Computed values

formula	space group	system	method	remark	result
Sn2ZnCdTe4	P3m1	+1% biaxial strain in the (0001) plane	HSE	-	calculated band gap E$_g$ 0.5 eV
Cd$_2$CuO$_4$Sn	Imm2	-	r²SCAN	-	DOS within ~0.2 eV of E$_F$ 0.234 states/eV per atom
BaCl$_4$Sr	P4/mmm	-	GGA-PBEsol	-	bulk modulus B 36 GPa
PtSe$_2$Te$_2$W	P-3m1	-	vdW-DF-C09	doubtful: differences from other cells or methods may come from unequal k-meshes, smearings or other settings	bulk modulus B 53 GPa